Calculated properties

At the LDA level, a nitrogen-on-oxygen substitution (next to 2 Ta) in TaNbO₅ in Pm (on 1 of 20 sublattice sites) shows a substitution energy of 5.5 eV.
According to MACE-MPA-0 (machine-learned potential), Cu substituting for Zn (site 2 of 2) in Zn2InAl3O8 in Cm (1 in 4) has a substitution energy of 2.4 eV.
According to LDA, an arsenic-on-silicon substitution in fluorite-type cobalt disilicide (on 1 of 16 sublattice sites) has a substitution energy of 0.8 eV.
At the SevenNet-0 (machine-learned potential) level, a nitrogen-on-oxygen substitution (site 1 of 4) in aluminum tantalate in C2/m (on 1 of 24 sublattice sites) shows a substitution energy of 4.8 eV.
At the PBE level, a molybdenum-on-titanium substitution in SiTiN₂ in R3̄m (on 1 of 7 sublattice sites) shows a substitution energy of 2.3 eV.
According to LDA, an arsenic-on-tin substitution in ordered Si₀.₅Ge₀.₃₇₅Sn₀.₁₂₅ in P3m1 (on 1 of 4 sublattice sites) (remark: doubtful: it includes the strain energy of another functional's geometry) has a substitution energy of 0.0 eV.
At the PBEsol level, a hafnium-on-scandium substitution in C15 ScAl₂ in Fd3̄m (on 1 of 8 sublattice sites) shows a substitution energy of 0.1 eV.
At the PBEsol level, a tellurium-on-antimony substitution (next to 1 Cu and 3 Mg) in SrMgCuSb₂ in P3m1 (on 1 of 12 sublattice sites) shows a substitution energy of -1.4 eV.
According to LDA, a tin-on-gallium substitution in MnGa₄ in R3̄m (on 1 of 24 sublattice sites) (remark: doubtful: it includes the strain energy of another functional's geometry) has a substitution energy of 0.8 eV.
According to MACE-MPA-0 (machine-learned potential), Ti substituting for Ta in TaNbP2 in Imm2 (1 in 9) has a substitution energy of -0.5 eV.
According to PBEsol+D3, O substituting for N (site 4 of 8) in SiGe5N8 in Pm (1 in 16) (remark: doubtful: it includes the strain energy of another functional's geometry) has a substitution energy of -0.1 eV.
According to PBEsol, a germanium-on-bismuth substitution in Rh₂Bi in Fm3̄m (on 1 of 8 sublattice sites) has a substitution energy of -1.3 eV.
At the PBE level, a germanium-on-arsenic substitution (3-fold site) in ReFeAs in P6̄2m (on 1 of 9 sublattice sites) shows a substitution energy of 0.0 eV.
According to PET-OMAD-S+D3(BJ) (machine-learned potential), B substituting for C (site 1 of 2) in SiC in Cmc21 (under +2% of biaxial strain in the (11-20) plane, 1 in 16) has a substitution energy of 1.8 eV.
At the MACE-MPA-0 (machine-learned potential) level, As substituting for Te (site 1 of 2) in Pb5SSe2Te2 in Cm (1 in 6) shows a substitution energy of 1.2 eV.
According to PBEsol+D3(BJ), Si substituting for P (next to 3 Al and 1 Ga) in GaAlP2 in P3m1 (1 in 18) has a substitution energy of 2.4 eV.
According to PET-OMat-S (machine-learned potential), Si substituting for In in InAlPAs in R3m (1 in 7) has a substitution energy of 0.2 eV.
At the WC level, a fluorine-on-oxygen substitution (site 5 of 6) in CaFe₂Si₄O₁₂ in C2 (on 1 of 24 sublattice sites) (remark: not the ground state; doubtful: it includes the strain energy of another functional's geometry) shows a substitution energy of -0.4 eV.
At the rev-vdW-DF2 level, Au substituting for Li in LiSb in P4/mmm (1 in 16) (remark: doubtful) shows a substitution energy of 1.5 eV.
According to MACE-MPA-0 (machine-learned potential), an oxygen-on-nitrogen substitution in BC₂N in P222₁ (1-in-8 doping, with -0.8% equibiaxial strain parallel to (010)) has a substitution energy of 0.3 eV.
According to PBE, a copper-on-iron substitution in FeCoPd₂ in Pmmm (on 1 of 8 sublattice sites) has a substitution energy of 0.1 eV.
According to PBEsol, a cobalt-on-chromium substitution in WCrSi₄ in C2/m (on 1 of 6 sublattice sites) has a substitution energy of 1.1 eV.
At the r2SCAN level, Hg substituting for In (site 4 of 4) in In4GaAs5 in Cm (1 in 12) (remark: doubtful) shows a substitution energy of 1.5 eV.
According to RPBE, C substituting for N (site 6 of 6) in InGaN2 in Cm (1 in 18) (remark: doubtful: it includes the strain energy of another functional's geometry) has a substitution energy of 2.9 eV.
According to PET-OMat-S (machine-learned potential), a phosphorus-on-sulfur substitution (4-fold site) in dicesium trisulfide in Cc (on 1 of 18 sublattice sites) has a substitution energy of 0.0 eV.
According to PBE, Bi substituting for Ge in Cd2SnGeO6 in R3 (1 in 4) has a substitution energy of 2.5 eV.
According to PBE+D3(BJ), a mercury-on-gallium substitution in ordered CuIn₀.₅Ga₀.₅Se₂ in I4̄ (on 1 of 4 sublattice sites) (remark: doubtful: it includes the strain energy of another functional's geometry) has a substitution energy of 1.2 eV.
According to LDA, an oxygen-on-nitrogen substitution in Ga₃NP₂ in P3m1 (on 1 of 4 sublattice sites) has a substitution energy of -2.0 eV.
At the PBEsol level, a cadmium-on-gold substitution in PdAu in R3̄m (biaxial ε∥ = +0.8% in (0001) ({111} in cubic indices), 1/16 substitution) (remark: doubtful) shows a substitution energy of -0.9 eV.
According to MACE-MPA-0 (machine-learned potential), Ga substituting for Zn in ZnAl2O4 in I41/amd (1 in 4) has a substitution energy of 0.2 eV.
At the PBEsol level, a selenium-on-phosphorus substitution (site 2 of 2) in B₅P₃As₂ in Imm2 (on 1 of 9 sublattice sites) shows a substitution energy of 2.2 eV.
At the PBE level, a gallium-on-germanium substitution (next to 4 Ge) in ordered Ge₀.₇₅Si₀.₂₅ in P4̄m2 (on 1 of 24 sublattice sites) (remark: doubtful) shows a substitution energy of 0.1 eV.